Computed values

PdAsO4·H2O (C2/c)
functional: HSE06
max. abs. magnetic moment per Pd atom (within atomic spheres): 0.61 μB

Cl5K2SnTl (No. 36)
functional: r²SCAN+rVV10
energy above the ground-state hull: 58 meV per atom
cohesive energy Ec: 3.23 eV per atom
mass per unit volume: 3.67 g cm⁻³
formation enthalpy with spin-orbit coupling: -1.626 eV per atom

S5Sn4 (No. 87)
functional: r²SCAN+rVV10
Bader volume averaged over Sn sites: 19.6 Å^3
Bader volume averaged over S sites: 27.6 Å^3

Ba2CaSbO6 (R-3)
functional: r2SCAN
O spin moment magnitude (with SOC): 0.16 μB
total spin magnetic moment with spin-orbit coupling: 1.00 μB per formula unit